Calculated properties

Zr7GeO16 (P1, no. 1) | DFT-r2SCAN | bulk modulus: 186 GPa
hexagonal delafossite copper scandium oxide | DFT-PBEsol | bulk modulus: 149 GPa